Simulation summary

hexagonal Zr (space group P6₃/mmc), Nb diffusion via vacancies, substituting for Zr, as a complex with a vacant Zr site | r2SCAN meta-GGA | μ(Nb) in the lowest-energy state 0 Bohr magnetons | defect-induced volume change upon relaxation, lowest-energy state -15.9 Å3 | shortest Nb-Zr distance in the lowest-energy state 3.11 Å